| compound | method | result |
|---|---|---|
| P6₃/mcm Ta₅N₆(101̄0) on top of I4̄2d CuBS₂(101) | r2SCAN+rVV10 | minimum distance across the interface d_min 1.99 Å; interface dipole potential step ΔV -0.29 eV |
| Fd-3m Si(111) on I-42d MgGeAs2(110) | r2SCAN+rVV10 | minimum distance across the interface d_min 2.34 Å |